We ran r²SCAN on the v_{N}–v_{Si} center in β-Si3N4 (charge -3, on the N site with 3 Si at 1.73 Å, atom: N with 2 Si at 1.61 to 1.62 Å, 1.9 Å from the defect) (remark: the vacancy's electrons may be shared out unevenly) and found that its ground-state partial charge on nitrogen from Bader analysis is -2.21 e and its Δq_Bader(N) relative to the pristine bulk is 0.10 e.

When the v_{Ga}–H_{i} center in wurtzite GaN (charge -2, atom: N with 1 H at 1.04 Å and 3 Ga at 1.94 to 1.95 Å, 1.0 Å from the defect) is calculated with r²SCAN, the ground-state partial charge on nitrogen from Bader analysis is -1.55 e and the Δq_Bader(N) relative to the pristine bulk is 0.06 e.

We ran r²SCAN on r²SCAN+rVV10 geometries on an N atom (in CH4Cl2HfN; bonded to H, C and Hf; accepting an H bond from O) of the adsorbed product of the step O-HfCl3* + MeNH2 → O-HfCl2(NHMe)* + HCl (earlier: HfCl4 binds at O-H and loses Cl as HCl) on α-cristobalite SiO2(101) with 4.9 single silanols per nm² (coverage 0.61 per nm²) (remark: the product may have lower forms) and found that its Bader effective charge of nitrogen in the ground state is -1.36 e, its Bader charge on core-ionised N, counting the hole's positive charge is -1.23 e and its adsorbate's uptake of Bader electrons in response to core ionisation (overstates the charge transfer) is 0.17.

We ran r²SCAN on P on Al's site in wurtzite AlN in P63mc (charge -2, atom: N with 1 P at 1.85 Å and 3 Al at 1.85 to 1.90 Å, 1.8 Å from the defect) and found that its ground-state partial charge on nitrogen from Bader analysis is -2.24 e and its Δq_Bader(N) relative to the pristine bulk is 0.16 e.

When cleavage fracture along a (111) sheet of N_i defects in cubic Rh in Fm-3m (4.0 N atoms/nm² (1 per 4 primitive in-plane cells), charge-neutral supercell, cleavage plane between atomic layers 2.19 Å apart, N in the crystal prior to cleavage) is calculated with r²SCAN, the partial charge on nitrogen from Bader analysis is -0.90 e, the minimum N-Rh distance is 2.005 Å and the out-of-plane expansion at the sheet is 0.24 Å.

When an N atom (bonded to H, and to 3 Si of the surface) of intact adsorbed NH on clean CoSi2(111) with the surface stacking sequence Si/Co/Si (θ = 0.91 nm⁻²) is calculated with r²SCAN on r²SCAN+rVV10 geometries (remark: a bond of the surface opens), the Bader effective charge of nitrogen in the ground state is -1.92 e, the Bader charge on core-ionised N, counting the hole's positive charge is -1.59 e and the adsorbate's uptake of Bader electrons in response to core ionisation (overstates the charge transfer) is 0.46.

We ran r²SCAN on r²SCAN+rVV10 geometries on an N atom (bonded to 3 C) of gaseous N,N'-diisopropyl-N'',N''-dimethylguanidine (Hguan) (isolated molecule) and found that its Bader effective charge of nitrogen in the ground state is -1.23 e and its Bader charge on core-ionised N, counting the hole's positive charge is -1.17 e.

When an N atom (in C9H24HfN3; bonded to 2 C and Hf; one of 3 alike) of the adsorbed product of the step Ge-H* + Hf(NEtMe)4 → Ge-Hf(NEtMe)3* + HNEtMe on H-terminated Ge(100)-(2×1) (one H per dimer atom) (θ = 0.78 nm⁻²) is calculated with r²SCAN on r²SCAN+rVV10 geometries (remark: the product may have lower forms), the Bader effective charge of nitrogen in the ground state is -1.30 e, the Bader charge on core-ionised N, counting the hole's positive charge is -1.20 e and the adsorbate's uptake of Bader electrons in response to core ionisation (overstates the charge transfer) is 0.20.

When an N atom (in H3N2; bonded to 2 H and N, and to Ru of the surface) of the adsorbed product of the step N2H4 → NHNH2* + H* (N2H4 dissociates at a bond to H) on bare Ru(0001) (coverage 0.99 per nm²) is calculated with r²SCAN on r²SCAN+rVV10 geometries (remark: the product may have lower forms), the Bader effective charge of nitrogen in the ground state is -0.81 e, the Bader charge on core-ionised N, counting the hole's positive charge is -0.98 e and the adsorbate's uptake of Bader electrons in response to core ionisation (overstates the charge transfer) is 0.63.

When an N atom (bonded to C and Ta) of gaseous (tert-butylimido)tris(dimethylamido)tantalum (Ta(NtBu)(NMe2)3) (isolated molecule) is calculated with r²SCAN on r²SCAN+rVV10 geometries, the Bader effective charge of nitrogen in the ground state is -1.30 e and the Bader charge on core-ionised N, counting the hole's positive charge is -1.15 e.

We ran r²SCAN on r²SCAN+rVV10 geometries on an N atom (bonded to 3 H, and to Si of the surface) of intact adsorbed NH3 on clean (010)-oriented NiSi surface (Pnma convention, b shorter than a and c) (θ = 0.89 nm⁻²) (remark: the thin slab distorts; the surface is metastable, as it has a lower form) and found that its Bader effective charge of nitrogen in the ground state is -1.47 e, its Bader charge on core-ionised N, counting the hole's positive charge is -1.50 e and its adsorbate's uptake of Bader electrons in response to core ionisation (overstates the charge transfer) is 0.49.

We ran r²SCAN (VASP) on N interstitial at the (111) intrinsic stacking fault in cubic Al in Fm-3m and found that its net atomic charge of N from Bader analysis, lowest-energy site in the fault is -2.5 e, its closest nitrogen–aluminum contact at the energetically preferred site inside the fault is 1.855 Å, its Bader charge of N far from the fault is -2.5 e, its minimum N–Al distance far from the fault plane is 1.852 Å and its ΔV_rel at a site remote from the fault plane is 11.6 Å3.